Ag$_2$Ca (space group #74), -3% isotropic strain within the (010) plane | MACE-MPA-0 (machine-learned potential) | strain-induced change in total energy 14.36 meV atom⁻¹ | average in-plane stress (tensile positive) -3.366 GPa
VCdO$_3$ (space group #63) | HISS | largest local magnetic moment (spin contribution) 0.786 Bohr magnetons